DFT results

Compound, Space group, Case, Theory, Remark, Result
Ca3PbS4, I4/mmm, carriers: both, HSE06, or more, "electron mass in HSE06, in the heaviest direction 50 mₑ; hole mass in HSE06, in the heaviest direction 50 mₑ"
As8O7Zn4, P3, carriers: electrons, HSE06, or more, "electron mass in HSE06, in the heaviest direction 50 mₑ"